DFT results

We ran derived from the RPA on formation and cohesion (on r²SCAN's orbitals) on LaY2H6 in I4/mmm and found that its formation energy per H atom by the RPA is -1.09 eV.
When Cs2PtH6 in Fm-3m is calculated with derived from the RPA on formation and cohesion (on r²SCAN's orbitals), the formation energy per H atom by the RPA is -0.59 eV.